Simulation summary

| Formula | Symmetry | System | Method | Remark | Result |
|---|---|---|---|---|---|
| BaO6Cl2 | Fdd2 | (010) surface, 13.3 Å film | hybrid DFT (HSE06) | - | ionization potential 8.2 eV |
| Zn4Ag3Co | P4/mmm | (110) surface, 4.0 Å film | DFT (r2SCAN) | - | mean distance to the nearest neighbour 2.576 Å; distance between the film's outermost nuclei 2.373 Å; shortest distance between two atoms 2.358 Å |
| AuPb2I7 | P-1 | V_Pb^0, 30-atom cell, from the pure elements | SOGGA | doubtful: it includes the strain energy of another functional's geometry | formation energy 2.8 eV |
| CaNi4Al8 | C2/m | - | optB88-vdW | - | density of states within about 0.4 eV of the Fermi level 0.342 states/eV per atom |
| ZnAg2Sr | R-3m | V_Zn^0, 32-atom cell, from the pure elements | DFT-PBEsol | doubtful | formation energy 1.2 eV |
| Co4P4Te3Se | Pc | - | DFT (r2SCAN) | - | formation energy -0.3 eV per atom |
| LiFeAl2O6 | C2/m | (010) surface, 16.8 Å film | DFT (r2SCAN) | not the ground state | net magnetic moment 0.3 μB per atom |
| Cs3RbK2Sb2 | P3m1 | (11-20) surface, 15.4 Å film | DFT (LDA) | doubtful: it includes the strain energy of another functional's geometry | surface energy 0.4 J/m² |
| NiThSi | I41md | (110) surface, 4.3 Å film | hybrid DFT (HSE06) | doubtful: it includes the strain energy of another functional's geometry | surface energy 1.6 J/m² |
| Nb3TaHf2C6 | P-3m1 | Ta_Hf^0, 36-atom cell | DFT (r2SCAN) | - | density of states within about 0.4 eV of the Fermi level 0.303 states/eV per atom |
| Mo4Zr | I4/m | (100) surface, 7.2 Å film | DFT (r2SCAN) | - | mean distance to the nearest neighbour 2.630 Å; distance between the film's outermost nuclei 5.728 Å; shortest distance between two atoms 2.529 Å |
| MgCu2SiSe4 | Pmn21 | Pt substituting for Si, 1 in 4 | DFT-PBEsol | - | substitution energy 2.1 eV |